TaMo3W4B4 (space group Amm2) by BEEF-vdW (remark: doubtful: it includes the strain energy of another functional's geometry) → ΔH_mix relative to TaWB (P4/mbm) and MoWB (P4/mbm) -3.553 meV/atom